Bi₁₀Te₃ [R3̄m]
functional: r2SCAN+rVV10
shear elastic modulus: 18.6 GPa
tensile modulus: 47.2 GPa
Poisson's ratio σ: 0.27
crystallographic density Dx: 8.94 g/cm^3
bulk modulus B: 31.2 GPa
A^U: 2.4

Y₂IrTe [R3̄m]
functional: r2SCAN+rVV10
remark: metallic, and in good metals electrons carry most of the heat
Pugh's ductility index (B/G): 2.13
longitudinal wave velocity: 4.01 km/s
transverse acoustic velocity: 2.16 km/s
mean acoustic wave velocity: 2.41 km/s
Debye temp.: 241 K
minimum phonon thermal conductivity: 0.53 W/m·K

BaCaZrSnO₆ [F4̄3m]
functional: r²SCAN
band gap pressure coefficient: 56.5 meV/GPa
theoretical volumetric deformation potential of the energy gap: -9.42 eV
theoretical direct band gap deformation potential ∂Eg,dir/∂ln V: -9.42 eV
bulk modulus B: 167 GPa

PaSbH2 [R-3m]
functional: r²SCAN
EFG tensor eigenvalue Vzz for Sb: -0.38 ×10²¹ V/m²
asymmetry parameter of the electric field gradient at Sb: 0.00
Sb quadrupolar coupling magnitude: 5.00 MHz
highest-frequency Sb NQR line: 1.50 MHz
EFG tensor eigenvalue Vzz for H: -0.57 ×10²¹ V/m²
asymmetry parameter of the electric field gradient at H: 0.00